{"compound": "WMoS4", "space_group": "P-3m1", "method": "r2SCAN+rVV10", "hole effective mass in the ab plane [m_e]": 0.67, "hole effective mass along c [m_e]": 3.2}
{"compound": "HoHS", "space_group": "P-6m2", "method": "r2SCAN", "hole effective mass in the ab plane [m_e]": 0.19, "hole effective mass along c [m_e]": 1.1}
{"compound": "Cu(OH)F", "space_group": "P21/c", "method": "r2SCAN+rVV10", "effective mass of holes in the b direction [m_e]": 3.9, "valence-band hole effective mass at an angle of 12° to the reciprocal axis c* [m_e]": 10, "hole effective mass mh* at 12° from [100] [m_e]": 19}
{"compound": "Na2TlMnCl6", "space_group": "R3", "method": "r2SCAN+U+rVV10", "hole effective mass in the ab plane [m_e]": 3.6}
{"compound": "CsCaTmCl6", "space_group": "P312", "method": "r2SCAN+rVV10", "hole effective mass in the ab plane [m_e]": 7.8, "hole effective mass along c [m_e]": 11}
{"compound": "SrMnPu2N4", "space_group": "Cmcm", "method": "r2SCAN", "effective mass of holes in the b direction [m_e]": 4.8, "hole effective mass along c [m_e]": 7.0, "m*h,a [m_e]": 13}
{"compound": "La3UO7", "space_group": "Cmcm", "method": "r2SCAN+U", "hole effective mass along c [m_e]": 14}
{"compound": "K2CdSi", "space_group": "Cmcm", "method": "r2SCAN", "m*h,a [m_e]": 0.67, "hole effective mass along c [m_e]": 0.80, "effective mass of holes in the b direction [m_e]": 2.5}
{"compound": "CsMgVO4", "space_group": "P21/m", "method": "r2SCAN", "effective mass of holes in the b direction [m_e]": 1.3, "mh* (⊥ ab plane) [m_e]": 16}
{"compound": "Ba2InGaO5", "space_group": "Imma", "method": "r2SCAN", "m*h,a [m_e]": 0.41, "hole effective mass along c [m_e]": 0.62}
{"compound": "PbCd3Cl8", "space_group": "R-3m", "method": "r2SCAN+rVV10", "hole effective mass in the ab plane [m_e]": 2.0, "hole effective mass along c [m_e]": 4.3}
{"compound": "Na5SrNbP4", "space_group": "Cc", "method": "r2SCAN", "valence-band hole effective mass at an angle of 3° to the reciprocal axis c* [m_e]": 3.3, "effective mass of holes in the b direction [m_e]": 6.2, "hole effective mass mh* at 3° from [100] [m_e]": 12}
{"compound": "C20H16N2O", "space_group": "P-1", "method": "r2SCAN+rVV10", "hole mass 8° off the (010) normal [m_e]": 5.8, "hole effective mass mh* at 11° from [100] [m_e]": 7.5, "effective hole mass along a direction tilted 4° from the c axis [m_e]": 12}
{"compound": "Fr2MnS2", "space_group": "Ibam", "method": "r2SCAN+rVV10", "hole effective mass along c [m_e]": 3.1, "m*h,a [m_e]": 16, "effective mass of holes in the b direction [m_e]": 34}
{"compound": "Ti2Pd2GaSb", "space_group": "I-42d", "method": "r2SCAN", "hole effective mass in the ab plane [m_e]": 1.5, "hole effective mass along c [m_e]": 1.5}
{"compound": "C11H14Cl3NO6", "space_group": "P21", "method": "r2SCAN+rVV10", "effective mass of holes in the b direction [m_e]": 35, "effective hole mass along a direction tilted 5° from the c axis [m_e]": 43}